## Al(CH3CH(CH2)CH3)2 + IrCl(CO)3 → Al(CH3CH(CH2)CH3)2Cl + Ir(CO)3 (all species adsorbed, IrAl(110), Al/Ir termination)
optB88-vdW//rev-vdW-DF2 results
remark: the same calculation in rev-vdW-DF2 missed its lab check; only an estimate, as no saddle converged; the top lies below the separated reactants or products
activation barrier from the separately adsorbed reactants: -0.14 eV

## C5Me5H adsorbed on α-cristobalite SiO2(101) with 4.9 single silanols per nm², molecular adsorption, coverage 0.61 nm⁻²
r²SCAN+rVV10 results
shortest nonbonded distance from adsorbate C to surface H: 2.01 Å

## gaseous HNO, name: nitroxyl
binary-encounter-Bethe (BEB) theory on Hartree-Fock orbitals with an ωB97M-V threshold results
remark: not checked against measurements
total electron-impact ionization cross section at 100 eV: 3.37 Å²
total electron-impact ionization cross section at 200 eV: 2.92 Å²
total electron-impact ionization cross section at 500 eV: 1.84 Å²
total electron-impact ionization cross section at 1000 eV: 1.14 Å²

## amorphous form of InGaZnO4, O atom (bonded to 1 In, 1 Ga and 1 Zn; 3.10 Å from the defect) at an O vacancy holding one H (charge +1; as H on metal; the missing O was bonded to 1 Ga and 2 Zn; nearest metals Zn at 1.8 Å, Zn at 2.6 Å, Ga at 3.5 Å, Zn at 3.6 Å and Zn at 3.6 Å)
r²SCAN results
remark: not checked against measurements; a learned potential made the glass; includes a lasting rearrangement of the glass; without the cell's charged background, about 0.2 eV higher per unit of positive charge; with the core hole its sign may differ
initial-state O 1s binding-energy shift (relative to its element's mean in the defect-free film): -0.01 eV
initial-state O 1s binding-energy shift (relative to the same atom without the defect): -0.03 eV

## [Al(C3H3O4)(H2O)4]²⁺(aq), octahedral, singlet, ligand bound by 2 carboxyl O, protonated at carboxyl O; ligand, in any protonation state: malonate
ωB97M-V/SMD//B3LYP-D4 with no outer waters results
intrinsic atomic orbital charge on Al: 1.53 e
intrinsic atomic orbital charge on the malonate ligand: -0.44 e
mean intrinsic atomic orbital charge per water ligand: 0.23 e
intrinsic atomic orbital charge on the most positive H: 0.460 e

## ZnO in the P63mc structure containing 8.8×10²⁰ titanium impurities per cubic centimeter on 2.08% of the zinc lattice positions, periodically repeated neutral dopants, lattice constants fixed at the undoped r2SCAN values, no SOC
r²SCAN results
remark: not checked against measurements
dopant scattering potential for electrons (rms matrix element times cell volume, between states 0.60 Å⁻¹ apart and 1.05 eV from the band edge): 25 eV Å³

## (NH2 + H)/Si(100)-(2×1) (one pair per dimer, all NH2 on one side of the row), surface Si atom (bonded to N and Si, and to F and Cl of the adsorbate; 0.5 Å above the adsorbate-free surface's top heavy atom) beside reacted ClF3 (split into Cl (on Si) and 3 × F (on Si)), coverage 0.85 × 10¹⁴ cm⁻²
PBEsol ΔSCF on r²SCAN+rVV10 geometries results
remark: other products may be lower
core-level Si 2p3/2 binding energy (from the vacuum level of the adsorbate-free surface, calibrated to one measured line): 106.20 eV
core-level Si 2p3/2 binding-energy shift (relative to the substrate's own line): 2.82 eV

## the reaction Ru(C6H6)(chd)* → Ru(cyclo[CCHCHCHCHCH])(chd)* + H* on Ru(0001) precovered with 3.8 CO per nm², 1.59 nm² cell, chd: 1,3-cyclohexadiene
r²SCAN+rVV10//rev-vdW-DF2 results
remark: this method puts whole depositions too far uphill
reaction energy (each species adsorbed separately): -2.38 eV